DFT results

Task: estimate the MACE-MPA-0 (machine-learned potential) result for a freestanding sheet of MoS₂Se₂Ta (biaxial in-plane strain ε = +1%).
Answer: strain energy 2.193 meV/atom and average in-plane stress (tensile positive) 1.071 N/m

Q: What does PET-MAD-S 1.6 (machine-learned potential) give for NNbO [I4₁md, no. 109] (+3% biaxial strain parallel to (001))?
A: The strain energy is 23.63 meV/atom and the mean in-plane stress (negative in compression) is 10.07 GPa.

Q: What does PBE give for GeSi [Pmma, no. 51] (-1.2% biaxial strain parallel to (100))?
A: The strain energy is 3.557 meV/atom and the mean in-plane stress (negative in compression) is -2.165 GPa.

Q: What does LDA give for CdIn4As4S [R3m] (+0.5% biaxial strain in the (10-10) plane)?
A: The strain energy is 0.399 meV/atom and the mean in-plane stress (negative in compression) is 0.489 GPa.

Task: estimate the SevenNet-0 (machine-learned potential) result for TiTaNbAl9 [Fmm2] (+1.5% shear strain between [001] and [010]).
Answer: strain energy 0.275 meV/atom and τ 0.370 GPa

Q: What does PBEsol give for Sc2PbSnO6 [R3] (+4.5% shear strain between [1-100] and [11-20])?
A: The strain energy is 5.164 meV/atom and the τ is 2.841 GPa.

Task: estimate the MACE-MPA-0 (machine-learned potential) result for PtSeTe [P3m1, no. 156] (+1.2% [112̄0] uniaxial strain) (remark: doubtful: it relaxed to a cell whose proportions differ from the given one's by over 8%).
Answer: strain energy 0.995 meV/atom and tension-positive uniaxial stress 1.124 GPa

Task: estimate the PBEsol result for Cd₃Ni₄Si₃ [Pm, no. 6] (+2.4% biaxial strain parallel to (100)) (remark: doubtful).
Answer: strain energy 11.25 meV/atom

Q: What does PBEsol give for MoSi₆W₂ [C222, no. 21] ((100)-plane biaxial strain: +2.4%, cell clamped out of plane)?
A: The strain energy is 25.91 meV/atom and the mean in-plane stress (negative in compression) is 12.36 GPa.

Q: What does PBE give for a freestanding sheet of InSbSeTe₂ (biaxial in-plane strain ε = -0.5%)?
A: The strain energy is 0.556 meV/atom and the average in-plane stress (tensile positive) is -0.399 N/m.

Q: What does GFN1-xTB (tight binding) give for Ge₅Si₃ [Pmm2, no. 25] (uniaxial [100] strain of +1.5%, laterally clamped)?
A: The strain energy is 2.103 meV/atom and the tension-positive uniaxial stress is 1.867 GPa.

Task: estimate the vdW-DF2 result for Mg₃O₅Zn₂ [R3̄m, no. 166] ([11̄00]–[112̄0] shear strain: +2.25%).
Answer: strain energy 1.444 meV/atom and τ 2.127 GPa

Q: What does rigid-ion Morse (force field) give for Ge₂O₈SiSn [C2/m, no. 12] (-3% biaxial strain parallel to (001))?
A: The strain energy is 28.48 meV/atom and the mean in-plane stress (negative in compression) is -16.12 GPa.

Q: What does MACE-MPA-0 (machine-learned potential) give for CoTe [P6₃/mmc, no. 194] (-0.75% biaxial strain parallel to (0001))?
A: The strain energy is 1.382 meV/atom and the mean in-plane stress (negative in compression) is -1.683 GPa.

Task: estimate the PET-OMAD-S (machine-learned potential) result for AsNb₂O₁₀Ta [Pm, no. 6] (uniaxial [010] strain of -3%, laterally clamped).
Answer: strain energy 10.93 meV/atom and tension-positive uniaxial stress -8.956 GPa

Task: estimate the LDA result for ZrCl4 [P2/c] (+2.4% shear strain between [001] and [010]).
Answer: strain energy 0.561 meV/atom and τ 0.292 GPa

Q: What does PET-OMat-S (machine-learned potential) give for AlC₂InTi₆ [Pmma, no. 51] (+3% biaxial strain parallel to (100))?
A: The strain energy is 22.75 meV/atom and the mean in-plane stress (negative in compression) is 7.789 GPa.

Task: estimate the optB86b-vdW result for N₂ScY [P4/mmm, no. 123] (-0.8% [110] uniaxial strain).
Answer: strain energy 0.962 meV/atom and tension-positive uniaxial stress -2.784 GPa

Task: estimate the EAM (force field) result for Mo₃W [R3̄m, no. 166] (uniaxial [11̄00] strain of +2.4%, laterally clamped).
Answer: strain energy 12.42 meV/atom and tension-positive uniaxial stress 10.26 GPa

Task: estimate the PBE+D3(BJ) result for Ca₃Cl₂Ga₂O₅ [I4/mmm, no. 139] (-1% [110] uniaxial strain).
Answer: strain energy 0.963 meV/atom and tension-positive uniaxial stress -2.074 GPa

Task: estimate the rev-vdW-DF2 result for AlBN₂ [Pm, no. 6] (+1.2% biaxial strain parallel to (001)).
Answer: strain energy 2.608 meV/atom and mean in-plane stress (negative in compression) 3.815 GPa

Task: estimate the PBEsol result for Nb₂O₅ [Pmm2, no. 25] ((010)-plane biaxial strain: +1.6%, cell clamped out of plane) (remark: doubtful).
Answer: strain energy 9.671 meV/atom

Task: estimate the PET-MAD-S 1.6 (machine-learned potential) result for CoOPdS [R3m, no. 160] (-1% biaxial strain parallel to (112̄0)).
Answer: strain energy 2.814 meV/atom and mean in-plane stress (negative in compression) -3.636 GPa

Task: estimate the PET-OMat-S (machine-learned potential) result for CoNi4Si10 [I4/m] (+3% shear strain between [001] and [100]).
Answer: strain energy 2.278 meV/atom and τ 1.820 GPa

Q: What does PBEsol give for As₃BiCu₄S₄ [Pm, no. 6] (-0.8% biaxial strain parallel to (001))?
A: The strain energy is 1.034 meV/atom and the mean in-plane stress (negative in compression) is -0.913 GPa.

Q: What does PET-MAD-S 1.6 (machine-learned potential) give for defect chalcopyrite Al₂CdS₄ [I4̄, no. 82] (-1.2% biaxial strain parallel to (110))?
A: The strain energy is 1.693 meV/atom and the mean in-plane stress (negative in compression) is -1.032 GPa.

Q: What does LDA give for Cu₂In₂SSe₃ [C2, no. 5] (+1.5% biaxial strain parallel to (100))?
A: The strain energy is 2.003 meV/atom and the mean in-plane stress (negative in compression) is 0.989 GPa.

Task: estimate the PBEsol result for C₃Si₂Ti [P3m1, no. 156] ((0001)-plane biaxial strain: -4.5%, cell clamped out of plane).
Answer: strain energy 77.65 meV/atom and mean in-plane stress (negative in compression) -27.23 GPa

Q: What does rigid-ion Morse (force field) give for GeMg₄O₈Si [P3m1, no. 156] (uniaxial [0001] strain of +1.6%, laterally clamped)?
A: The strain energy is 2.708 meV/atom and the tension-positive uniaxial stress is 4.840 GPa.

Task: estimate the PET-OMat-S+D3(BJ) (machine-learned potential) result for As₂CaMg₂ [P3̄m1, no. 164] (+0.8% biaxial strain parallel to (0001)).
Answer: strain energy 1.128 meV/atom and mean in-plane stress (negative in compression) 0.983 GPa

Q: What does rigid-ion Morse (force field) give for tetragonal BaO₃Ti (-0.5% biaxial strain parallel to (001)) (remark: doubtful)?
A: The strain energy is 0.423 meV/atom and the mean in-plane stress (negative in compression) is -1.070 GPa.

Task: estimate the MACE-MPA-0 (machine-learned potential) result for Al₂GaP₃ [I4̄m2, no. 119] (+2% biaxial strain parallel to (100)).
Answer: strain energy 9.066 meV/atom and mean in-plane stress (negative in compression) 3.454 GPa